Simulation summary

Within HSE06 on r²SCAN geometries, an O atom (bonded to 1 Ga and 3 Zn; 2.94 Å from the defect) at an O vacancy with one H 2.2 Å away (charge -1; as H on metal; the missing O was bonded to 1 In, 1 Ga and 1 Zn; the metals nearest to the vacant site are In at 1.6 Å, Ga at 1.7 Å, Zn at 2.5 Å, Zn at 2.7 Å and Ga at 3.7 Å) in am-InGaZnO4 (remark: such values missed their lab check; a learned potential made the glass; metals trap two of the electrons, and in HSE06 such forms are almost never as stable as charge +1) is found to have a ¹⁷O C_Q of -2.28 MHz.
Within LAK on r²SCAN geometries, an O atom (bonded to 3 In and 1 Zn; 1.63 Å from the defect) at an O vacancy holding two H (charge 0; as two H on metals; the missing O was bonded to 3 In; nearest metals In at 1.8 Å, In at 2.3 Å, In at 2.4 Å, In at 3.1 Å and In at 3.3 Å) in amorphous ternary oxide containing indium and zinc in a mole ratio of 5 to 1 (remark: such values missed their lab check; a learned potential made the glass) is found to have a ¹⁷O C_Q of -2.23 MHz.
Within LAK on r²SCAN geometries, an O atom (bonded to 3 In and 1 Ga; 3.82 Å from the defect) at an O vacancy with one H 3.9 Å away (charge -1; as H on metal; the missing O was bonded to 2 Ga and 1 Zn; the metals nearest to the vacant site are Ga at 1.3 Å, Ga at 2.1 Å, In at 2.1 Å, Ga at 3.3 Å and Ga at 3.4 Å) in amorphous mixed oxide of indium, gallium and zinc in the atomic proportions 1:2:1 (remark: such values missed their lab check; a learned potential made the glass; metals trap two of the electrons, and in HSE06 such forms are almost never as stable as charge +1) is found to have a ¹⁷O C_Q of 1.48 MHz.
Within r2SCAN meta-GGA, an O atom (bonded to 3 In at 2.08 to 2.13 Å) in amorphous ternary oxide containing indium and gallium in a mole ratio of 1 to 1 (quenched, defect-free, sample ID 7) (remark: such values missed their lab check; a learned potential made the glass) is found to have a ¹⁷O C_Q of 5.99 MHz and a quadrupolar asymmetry of 0.55.
Within LAK on r²SCAN geometries, an O atom (bonded to 1 In and 3 Zn; 3.43 Å from the defect) at interstitial H (charge -1; as a hydroxyl; nearest metals Zn at 2.5 Å, In at 2.6 Å, Zn at 2.9 Å, In at 2.9 Å and Zn at 3.4 Å) in amorphous mixed oxide of indium, gallium and zinc in the atomic proportions 1:1:4 (remark: such values missed their lab check; a learned potential made the glass; metals trap two of the electrons, and in HSE06 such forms are almost never as stable as charge +1; includes a lasting rearrangement of the glass) is found to have a ¹⁷O C_Q of -2.34 MHz.
Within r2SCAN meta-GGA, an O atom (bonded to 3 In and 1 Ga; 2.95 Å from the defect) at an O vacancy holding one H (charge +1; as H on metal; the missing O was bonded to 1 In and 2 Ga; nearest metals Ga at 1.9 Å, In at 2.3 Å, Ga at 2.5 Å, Ga at 2.8 Å and Ga at 3.5 Å) in amorphous ternary oxide containing indium and gallium in a mole ratio of 1 to 2 (remark: such values missed their lab check; a learned potential made the glass) is found to have a ¹⁷O C_Q of 1.53 MHz and a quadrupolar asymmetry of 0.87.
Within r2SCAN meta-GGA, an O atom (bonded to 4 In; 3.48 Å from the defect) at interstitial H (charge +1; as a hydroxyl; nearest metals In at 2.6 Å, In at 2.6 Å, In at 2.6 Å, In at 2.7 Å and In at 2.8 Å) in am-In2O3 (remark: such values missed their lab check; a learned potential made the glass) is found to have a ¹⁷O C_Q of 3.18 MHz and a quadrupolar asymmetry of 0.59.
Within LAK on r²SCAN geometries, an O atom (bonded to 1 In and 3 Zn; 2.92 Å from the defect) at interstitial H (charge -1; as a hydroxyl; nearest metals Zn at 2.2 Å, In at 2.5 Å, Zn at 2.5 Å, Zn at 2.6 Å and Zn at 2.7 Å) in amorphous ternary oxide containing indium and zinc in a mole ratio of 1 to 2 (remark: such values missed their lab check; a learned potential made the glass; it may ionize in a larger cell; metals trap two of the electrons, and in HSE06 such forms are almost never as stable as charge +1; includes a lasting rearrangement of the glass) is found to have a ¹⁷O C_Q of -1.47 MHz.
An O atom (bonded to 2 In and 2 Ga; to 3 In and 2 Ga without the defect; 3.27 Å from the defect) at an O vacancy holding two H (charge +2; as one H on metal and a hydroxyl; the missing O was bonded to 2 In and 2 Ga; nearest metals Ga at 1.8 Å, Ga at 1.9 Å, In at 2.7 Å, In at 3.2 Å and Ga at 3.5 Å) in amorphous ternary oxide containing indium and gallium in a mole ratio of 2 to 1 was studied in r2SCAN meta-GGA (remark: such values missed their lab check; a learned potential made the glass; includes a lasting rearrangement of the glass), where its ¹⁷O C_Q equals 3.11 MHz and its quadrupolar asymmetry equals 0.51.
Within LAK on r²SCAN geometries, an O atom (bonded to 2 In and 2 Ga; 3.97 Å from the defect) at interstitial H (charge -1; as a hydroxyl; nearest metals In at 2.5 Å, In at 2.6 Å, Ga at 2.6 Å, In at 2.6 Å and In at 2.8 Å) in amorphous mixed oxide of indium, gallium and zinc in the atomic proportions 3:2:1 (remark: such values missed their lab check; a learned potential made the glass; it may ionize in a larger cell; metals trap two of the electrons, and in HSE06 such forms are almost never as stable as charge +1) is found to have a ¹⁷O C_Q of 2.14 MHz.
Within r2SCAN meta-GGA, an O atom (bonded to 2 Ga and 1 Zn; 3.50 Å from the defect) at an O vacancy holding one H (charge -1; as H on metal; the missing O was bonded to 3 Ga and 1 Zn; nearest metals Ga at 1.5 Å, Ga at 1.8 Å, Zn at 2.2 Å, Ga at 2.4 Å and Zn at 3.4 Å) in amorphous mixed oxide of indium, gallium and zinc in the atomic proportions 1:4:1 (remark: such values missed their lab check; a learned potential made the glass; it may ionize in a larger cell; metals trap two of the electrons, and in HSE06 such forms are almost never as stable as charge +1) is found to have a ¹⁷O C_Q of -4.99 MHz and a quadrupolar asymmetry of 0.79.
An O atom (bonded to 1 In and 2 Ga; 2.88 Å from the defect) at an O vacancy holding one H (charge -1; as H on metal; the missing O was bonded to 1 In, 1 Ga and 2 Zn; nearest metals Ga at 2.0 Å, Zn at 2.1 Å, Zn at 2.1 Å, In at 2.5 Å and Ga at 3.3 Å) in amorphous mixed oxide of indium, gallium and zinc in the atomic proportions 3:1:2 was studied in HSE06 on r²SCAN geometries (remark: such values missed their lab check; a learned potential made the glass; it may ionize in a larger cell; metals trap two of the electrons, and in HSE06 such forms are almost never as stable as charge +1), where its ¹⁷O C_Q equals 6.30 MHz.
Within HSE06 on r²SCAN geometries, an O atom (bonded to 3 In and 1 Ga at 1.86 to 2.61 Å) in amorphous In-Ga-Zn oxide (In:Ga:Zn = 10:1:1) (defect-free, quenched sample 5) (remark: such values missed their lab check; a learned potential made the glass) is found to have a ¹⁷O C_Q of 2.68 MHz.
An O atom (bonded to 2 In, 1 Ga and 1 Zn; 2.82 Å from the defect) at an O vacancy with one H 3.4 Å away (charge -1; as H on metal; the missing O was bonded to 1 In, 1 Ga and 2 Zn; the metals nearest to the vacant site are In at 1.4 Å, In at 2.1 Å, In at 2.1 Å, Zn at 3.0 Å and Ga at 3.4 Å) in amorphous In-Ga-Zn oxide (In:Ga:Zn = 4:2:3) was studied in LAK on r²SCAN geometries (remark: such values missed their lab check; a learned potential made the glass; metals trap two of the electrons, and in HSE06 such forms are almost never as stable as charge +1), where its ¹⁷O C_Q equals -2.22 MHz.
An O atom (bonded to 2 In and 1 Zn; to 2 In and 2 Zn without the defect; 3.75 Å from the defect) at interstitial H (charge -1; as a hydroxyl; nearest metals Zn at 2.1 Å, Zn at 2.3 Å, Zn at 2.4 Å, In at 2.5 Å and In at 2.7 Å) in amorphous mixed oxide of indium, gallium and zinc in the atomic proportions 2:1:3 was studied in r2SCAN meta-GGA (remark: such values missed their lab check; a learned potential made the glass; the structure isn't a minimum in HSE06; metals trap two of the electrons, and in HSE06 such forms are almost never as stable as charge +1; includes a lasting rearrangement of the glass), where its ¹⁷O C_Q equals 4.70 MHz and its quadrupolar asymmetry equals 0.67.
Within LAK on r²SCAN geometries, an O atom (bonded to 2 In and 2 Zn; 3.38 Å from the defect) at an O vacancy holding two H (charge 0; as two H on metals; the missing O was bonded to 3 In and 1 Zn; nearest metals In at 2.0 Å, Zn at 2.1 Å, In at 2.2 Å, In at 2.3 Å and Zn at 3.6 Å) in amorphous mixed oxide of indium, gallium and zinc in the atomic proportions 2:1:2 (remark: such values missed their lab check; a learned potential made the glass; the sign means little, as η is near 1) is found to have a ¹⁷O C_Q of 2.16 MHz.
An O atom (bonded to 3 Ga; 3.29 Å from the defect) at an O vacancy (charge +2; the missing O was bonded to 1 In and 2 Ga; nearest metals In at 2.3 Å, Ga at 2.5 Å, Ga at 2.9 Å, Ga at 3.1 Å and Ga at 3.3 Å) in amorphous ternary oxide containing indium and gallium in a mole ratio of 1 to 5 was studied in r2SCAN meta-GGA (remark: such values missed their lab check; a learned potential made the glass; includes a lasting rearrangement of the glass), where its ¹⁷O C_Q equals 5.41 MHz and its quadrupolar asymmetry equals 0.27.
An O atom (bonded to 2 In and 2 Zn; 2.95 Å from the defect) at an O vacancy (charge 0; the missing O was bonded to 4 Zn; nearest metals Zn at 1.6 Å, Zn at 1.7 Å, Zn at 1.8 Å, Zn at 2.5 Å and In at 3.0 Å) in amorphous ternary oxide containing indium and zinc in a mole ratio of 1 to 5 was studied in LAK on r²SCAN geometries (remark: such values missed their lab check; a learned potential made the glass; it may ionize in a larger cell; the sign means little, as η is near 1), where its ¹⁷O C_Q equals 2.49 MHz.
Within r2SCAN meta-GGA, an O atom (bonded to 2 Ga and 1 Zn; 3.76 Å from the defect) at interstitial H (charge -1; as H on metal; nearest metals Ga at 1.7 Å, Ga at 1.8 Å, Zn at 2.7 Å, Zn at 3.0 Å and Ga at 3.1 Å) in amorphous ternary oxide containing gallium and zinc in a mole ratio of 2 to 1 (remark: such values missed their lab check; a learned potential made the glass; usually not the lowest form at this charge) is found to have a ¹⁷O C_Q of 5.19 MHz and a quadrupolar asymmetry of 0.74.
An O atom (bonded to 2 In and 2 Ga; 3.56 Å from the defect) at an O vacancy (charge 0; the missing O was bonded to 3 In; nearest metals In at 1.5 Å, In at 2.2 Å, In at 2.6 Å, In at 3.5 Å and Zn at 3.5 Å) in amorphous mixed oxide of indium, gallium and zinc in the atomic proportions 5:1:6 was studied in r2SCAN meta-GGA (remark: such values missed their lab check; a learned potential made the glass; includes a lasting rearrangement of the glass), where its ¹⁷O C_Q equals 3.50 MHz and its quadrupolar asymmetry equals 0.07.
An O atom (bonded to 1 In and 3 Ga at 1.91 to 2.33 Å) in amorphous mixed oxide of indium, gallium and zinc in the atomic proportions 3:1:1 (quenched, defect-free, sample ID 8) was studied in r2SCAN meta-GGA (remark: such values missed their lab check; a learned potential made the glass), where its ¹⁷O C_Q equals 3.33 MHz and its quadrupolar asymmetry equals 0.08.
Within HSE06 on r²SCAN geometries, an O atom (bonded to 4 Zn; 2.54 Å from the defect) at interstitial H (charge +1; as a hydroxyl; nearest metals Zn at 2.4 Å, Zn at 2.4 Å, Zn at 2.5 Å, Zn at 2.5 Å and Zn at 2.7 Å) in amorphous Ga-Zn oxide (Ga:Zn = 1:5) (remark: such values missed their lab check; a learned potential made the glass) is found to have a ¹⁷O C_Q of -2.13 MHz.
Within r2SCAN meta-GGA, an O atom (bonded to 2 In and 2 Zn; 3.38 Å from the defect) at an O vacancy (charge 0; the missing O was bonded to 2 In and 2 Zn; nearest metals Zn at 1.6 Å, In at 1.9 Å, In at 2.4 Å, Zn at 2.6 Å and Ga at 3.3 Å) in amorphous mixed oxide of indium, gallium and zinc in the atomic proportions 1:1:2 (remark: such values missed their lab check; a learned potential made the glass; the sign means little, as η is near 1) is found to have a ¹⁷O C_Q of 1.71 MHz and a quadrupolar asymmetry of 0.99.
An O atom (bonded to 1 In, 2 Ga and 1 Zn; 3.92 Å from the defect) at an O vacancy with one H 6.0 Å away (charge -1; as H on metal; the missing O was bonded to 1 In and 2 Ga; the metals nearest to the vacant site are In at 2.0 Å, Zn at 2.3 Å, Ga at 2.5 Å, Ga at 3.0 Å and In at 3.1 Å) in amorphous mixed oxide of indium, gallium and zinc in the atomic proportions 2:3:1 was studied in LAK on r²SCAN geometries (remark: such values missed their lab check; a learned potential made the glass; it may ionize in a larger cell; metals trap two of the electrons, and in HSE06 such forms are almost never as stable as charge +1), where its ¹⁷O C_Q equals -2.92 MHz.
An O atom (neighbours Zn at 1.95 Å (which has 3 O), Zn at 1.98 Å (4 O), Zn at 2.10 Å (3 O), In at 2.22 Å (6 O), Zn at 2.41 Å (4 O); 2.23 Å from the defect) at an O vacancy with one H 3.7 Å away (charge -1; as H on metal; the missing O was bonded to 4 Zn; the metals nearest to the vacant site are Zn at 1.3 Å, Zn at 1.7 Å, Zn at 1.7 Å, Zn at 2.8 Å and In at 3.3 Å) in amorphous ternary oxide containing indium and zinc in a mole ratio of 1 to 3 was studied in r2SCAN meta-GGA (remark: such values missed their lab check; a learned potential made the glass; it may ionize in a larger cell; metals trap two of the electrons, and in HSE06 such forms are almost never as stable as charge +1; includes a lasting rearrangement of the glass; the sign means little, as η is near 1), where its ¹⁷O C_Q equals -1.96 MHz and its quadrupolar asymmetry equals 0.82.
Within r2SCAN meta-GGA, an O atom (bonded to 3 In and 1 Ga at 2.03 to 2.40 Å) in amorphous ternary oxide containing indium and gallium in a mole ratio of 3 to 1 (quenched, defect-free, sample ID 5) (remark: such values missed their lab check; a learned potential made the glass) is found to have a ¹⁷O C_Q of -2.96 MHz and a quadrupolar asymmetry of 0.66.
Within HSE06 on r²SCAN geometries, an O atom (neighbours Ga at 1.81 Å (which has 4 O), Zn at 1.89 Å (4 O), Zn at 1.93 Å (3 O); 3.2 Å from the defect) at an O vacancy holding one H (charge -1; as H on metal; the missing O was bonded to 1 Ga and 3 Zn; nearest metals Zn at 1.7 Å, Ga at 1.8 Å, Zn at 2.1 Å, Zn at 2.1 Å and Ga at 3.4 Å) in amorphous mixed oxide of indium, gallium and zinc in the atomic proportions 1:3:6 (remark: such values missed their lab check; a learned potential made the glass; it may ionize in a larger cell; metals trap two of the electrons, and in HSE06 such forms are almost never as stable as charge +1) is found to have a ¹⁷O C_Q of 5.39 MHz and a quadrupolar asymmetry of 0.76.
Within HSE06 on r²SCAN geometries, an O atom (bonded to 1 Ga and 2 Zn; to 1 Ga and 3 Zn without the defect; 3.45 Å from the defect) at interstitial H (charge -1; as a hydroxyl; nearest metals Zn at 2.2 Å, Zn at 2.4 Å, Zn at 2.4 Å, Zn at 2.5 Å and Zn at 2.6 Å) in amorphous Ga-Zn oxide (Ga:Zn = 1:2) (remark: such values missed their lab check; a learned potential made the glass; metals trap two of the electrons, and in HSE06 such forms are almost never as stable as charge +1; includes a lasting rearrangement of the glass; the sign means little, as η is near 1) is found to have a ¹⁷O C_Q of 4.15 MHz.
Within r2SCAN meta-GGA, an O atom (bonded to 3 Ga; 2.32 Å from the defect) at interstitial H (charge -1; as H on metal; nearest metals Ga at 1.5 Å, Ga at 2.6 Å, Ga at 3.4 Å, Ga at 3.4 Å and Ga at 3.5 Å) in amorphous Ga2O3 (remark: such values missed their lab check; a learned potential made the glass; usually not the lowest form at this charge) is found to have a ¹⁷O C_Q of 6.67 MHz and a quadrupolar asymmetry of 0.16.
Within LAK on r²SCAN geometries, an O atom (bonded to 2 In and 2 Zn; 3.52 Å from the defect) at interstitial H (charge +1; as a hydroxyl; nearest metals Zn at 2.3 Å, Zn at 2.3 Å, Zn at 2.6 Å, In at 2.6 Å and In at 2.8 Å) in amorphous ternary oxide containing indium and zinc in a mole ratio of 1 to 1 (remark: such values missed their lab check; a learned potential made the glass; the sign means little, as η is near 1) is found to have a ¹⁷O C_Q of 1.67 MHz.
Within r2SCAN meta-GGA, an O atom (bonded to 2 In and 2 Zn; 2.84 Å from the defect) at an O vacancy holding one H (charge +1; as H on metal; the missing O was bonded to 3 In and 1 Zn; nearest metals In at 2.1 Å, Zn at 2.4 Å, In at 2.6 Å, In at 2.7 Å and In at 3.0 Å) in amorphous ternary oxide containing indium and zinc in a mole ratio of 2 to 1 (remark: such values missed their lab check; a learned potential made the glass; includes a lasting rearrangement of the glass) is found to have a ¹⁷O C_Q of -1.92 MHz and a quadrupolar asymmetry of 0.73.
An O atom (bonded to 3 In at 2.07 to 2.13 Å) in amorphous In-Ga-Zn oxide (In:Ga:Zn = 4:1:1) (defect-free, quenched sample 6) was studied in HSE06 on r²SCAN geometries (remark: such values missed their lab check; a learned potential made the glass), where its ¹⁷O C_Q equals 5.21 MHz.